Calculated properties

Q: What does PET-MAD-S 1.6 (machine-learned potential) give for Ag2BaSi (space group P6_3/mmc, no. 194)?
A: The lowest optical phonon frequency at Γ (imaginary shown as negative) is 40.44 cm⁻¹.

Task: estimate the PBEsol result for Rh2O3(III)-type In2O3.
Answer: lowest optical phonon frequency at Γ (imaginary shown as negative) 58.81 cm⁻¹

Task: estimate the PBEsol result for InCd2AgSe4 (space group I-42m, no. 121).
Answer: lowest optical phonon frequency at Γ (imaginary shown as negative) 33.51 cm⁻¹

Q: What does MACE-MPA-0 (machine-learned potential) give for Sn6Cu3Pd2Co (space group P3m1, no. 156)?
A: The lowest optical phonon frequency at Γ (imaginary shown as negative) is 42.20 cm⁻¹.

Task: estimate the optB88-vdW result for LiTaTe2 (space group P63/mmc).
Answer: lowest optical phonon frequency at Γ (imaginary shown as negative) 33.42 cm⁻¹

Q: What does MACE-MPA-0 (machine-learned potential) give for TiMo5Ir2 (space group P-4m2)?
A: The lowest optical phonon frequency at Γ (imaginary shown as negative) is 32.10 cm⁻¹.

Task: estimate the rVV10 result for C18H10Cl2N2O4 (space group P2_1/c, no. 14) (under an applied pressure of 1.5 GPa).
Answer: lowest optical phonon frequency at Γ (imaginary shown as negative) 45.15 cm⁻¹

Task: estimate the SevenNet-0 (machine-learned potential) result for AgPt5Se (space group P4/mmm, no. 123).
Answer: lowest optical phonon frequency at Γ (imaginary shown as negative) -26.94 cm⁻¹

Task: estimate the PBEsol result for KLiWO4 (space group I-4).
Answer: lowest optical phonon frequency at Γ (imaginary shown as negative) 75.14 cm⁻¹, one-third of the trace of the high-frequency dielectric tensor 2.390, zero-frequency electronic refractive index (directional average) 1.546 and ne − no 0.013

Task: estimate the r2SCAN result for LaGa2 (space group P6/mmm) (+1% uniaxial strain along [1-100]).
Answer: lowest optical phonon frequency at Γ (imaginary shown as negative) 58.86 cm⁻¹

Q: What does MACE-MPA-0 (machine-learned potential) give for GaNi4Zr2Sb (space group P-3m1, no. 164)?
A: The lowest optical phonon frequency at Γ (imaginary shown as negative) is 100.2 cm⁻¹.

Task: estimate the SevenNet-l3i5+D3(BJ) (machine-learned potential) result for Ga4TeSe2S (space group P3m1).
Answer: lowest optical phonon frequency at Γ (imaginary shown as negative) 15.24 cm⁻¹

Task: estimate the PBEsol result for WTaO5 (space group C2/c, no. 15).
Answer: lowest optical phonon frequency at Γ (imaginary shown as negative) 39.66 cm⁻¹

Task: estimate the PET-OMat-S (machine-learned potential) result for Ti3Hf3GeSi2 (space group P-62m, no. 189).
Answer: lowest optical phonon frequency at Γ (imaginary shown as negative) 101.8 cm⁻¹

Q: What does PBEsol give for Mg3NbN3 (space group Cmcm)?
A: The lowest optical phonon frequency at Γ (imaginary shown as negative) is -37.85 cm⁻¹.

Q: What does r²SCAN+D3(BJ) give for RhCu2F6 (space group R-3, no. 148)?
A: The lowest optical phonon frequency at Γ (imaginary shown as negative) is -889.5 cm⁻¹.